Computed values

r²SCAN run on PbCr5S8 in C2/m finished: formation energy from the elements = -0.99 eV atom⁻¹
r²SCAN run on Sr3MgGa3 in Cmcm finished: formation energy from the elements = -0.38 eV atom⁻¹